V_O near the HfSiO4/Si(001) interface, HfSiO4/Si(001) interface 1 (upper Si face), 2.7 Å into the a-HfSiO4, site coordinated by 2 Hf and 1 Si; HISS (remark: one site in one model; a metastable level in HSE06; includes a wider rearrangement of the stack; not converged with the cell's size; a lower structure may be missing; the same calculation in HSE06 missed its lab check); thermodynamic transition level ε(+2/+1) relative to the Si valence band maximum: 1.30 eV